Computed values

InAuCuSb [P3m1], (11-20) surface, 4.3 Å film
functional: DFT-PBE
avg. NN distance rNN: 2.638 Å
slab thickness between the outermost nuclei: 3.217 Å
shortest nearest-neighbor distance: 2.601 Å

PaC2 (protactinium carbide) [I4/mmm], (001) face, 15.2 Å thin film
functional: DFT-r2SCAN
avg. NN distance rNN: 1.681 Å
slab thickness between the outermost nuclei: 13.47 Å
shortest nearest-neighbor distance: 1.353 Å

rock salt InN [Fm-3m], (110) face, 8.2 Å thin film
functional: DFT-PBEsol
avg. NN distance rNN: 2.259 Å
slab thickness between the outermost nuclei: 6.508 Å
shortest nearest-neighbor distance: 2.204 Å

intermetallic AgCuAl2 [P-6m2], (11-20) face, 8.5 Å thin film
functional: DFT-PBEsol
avg. NN distance rNN: 2.496 Å
slab thickness between the outermost nuclei: 7.203 Å
shortest nearest-neighbor distance: 2.419 Å